1. AgPdF6 (P-1): r2SCAN meta-GGA E_VBM − E_VBM(opposite spin) 0.16 eV, E_CBM(opposite spin) − E_CBM 1.27 eV
2. Ag2BiZnF8 (P2/m): r2SCAN meta-GGA E_VBM − E_VBM(opposite spin) 0.43 eV, E_CBM(opposite spin) − E_CBM 3.17 eV
3. Pu3NpK4O8 (R-3m): r²SCAN+U E_VBM − E_VBM(opposite spin) 0.54 eV, E_CBM(opposite spin) − E_CBM 0.19 eV
4. CsMgPuTe3 (Cmcm): r²SCAN+rVV10 E_VBM − E_VBM(opposite spin) 0.72 eV, E_CBM(opposite spin) − E_CBM 1.49 eV
5. CrSr3P3 (Cmce): r²SCAN+rVV10 E_VBM − E_VBM(opposite spin) 0.72 eV, E_CBM(opposite spin) − E_CBM 0.58 eV
6. Rb4CrS4 (P42/nmc): r²SCAN+rVV10 E_VBM − E_VBM(opposite spin) 0.83 eV, E_CBM(opposite spin) − E_CBM 0.82 eV
7. TiTlNa2Br6 (P1): r²SCAN+U+rVV10 E_VBM − E_VBM(opposite spin) 0.66 eV, E_CBM(opposite spin) − E_CBM 0.66 eV
8. VInF6 (P-31c): r²SCAN+U E_VBM − E_VBM(opposite spin) 3.35 eV, E_CBM(opposite spin) − E_CBM 1.22 eV
9. YbSiF7 (P21): r2SCAN meta-GGA E_VBM − E_VBM(opposite spin) 0.90 eV, E_CBM(opposite spin) − E_CBM 6.46 eV
10. AmFr2F6 (P-3m1): r2SCAN meta-GGA E_VBM − E_VBM(opposite spin) 2.12 eV, E_CBM(opposite spin) − E_CBM 1.90 eV
11. PuSc2Na3Se6 (C2/m): r2SCAN meta-GGA E_VBM − E_VBM(opposite spin) 0.89 eV, E_CBM(opposite spin) − E_CBM 0.37 eV
12. Fe8La4Ca3Ba9O30 (P1): r²SCAN+U E_VBM − E_VBM(opposite spin) 0.12 eV, E_CBM(opposite spin) − E_CBM 0.17 eV
13. γ-V2CoO6: r²SCAN+U E_VBM − E_VBM(opposite spin) 0.21 eV, E_CBM(opposite spin) − E_CBM 0.08 eV
14. MoK3F7 (Cm): r²SCAN+U E_VBM − E_VBM(opposite spin) 2.22 eV, E_CBM(opposite spin) − E_CBM 0.83 eV
15. Ti3Na2Cl8 (C2/m): r²SCAN+U E_VBM − E_VBM(opposite spin) 0.09 eV, E_CBM(opposite spin) − E_CBM 0.07 eV
16. PuCl4 (P2/c): r²SCAN+rVV10 E_VBM − E_VBM(opposite spin) 0.54 eV, E_CBM(opposite spin) − E_CBM 1.13 eV
17. C8H8CuN10O4 (P21/c): r²SCAN+rVV10 E_VBM − E_VBM(opposite spin) 0.01 eV, E_CBM(opposite spin) − E_CBM 1.13 eV
18. CoSb3P6O24 (P1): r²SCAN+U E_VBM − E_VBM(opposite spin) 0.10 eV, E_CBM(opposite spin) − E_CBM 1.48 eV
19. U2Tm3O10 (C2/m): r²SCAN+U E_VBM − E_VBM(opposite spin) 1.37 eV, E_CBM(opposite spin) − E_CBM 0.93 eV
20. WCs2BrF6 (C2/m): r²SCAN+U E_VBM − E_VBM(opposite spin) 0.14 eV, E_CBM(opposite spin) − E_CBM 0.48 eV
21. Cu3Mn2F12·12H2O (P-1): r²SCAN+U E_VBM − E_VBM(opposite spin) 0.95 eV, E_CBM(opposite spin) − E_CBM 2.05 eV
22. UPd3Cs2S6 (Fmmm): r²SCAN+rVV10 E_VBM − E_VBM(opposite spin) 0.86 eV, E_CBM(opposite spin) − E_CBM 0.45 eV
23. Ba3InAl2O8 (C2/m): r2SCAN meta-GGA E_VBM − E_VBM(opposite spin) 0.03 eV, E_CBM(opposite spin) − E_CBM 3.14 eV
24. NpTl2NaCl6 (C2/m): r²SCAN+U E_VBM − E_VBM(opposite spin) 1.93 eV, E_CBM(opposite spin) − E_CBM 0.03 eV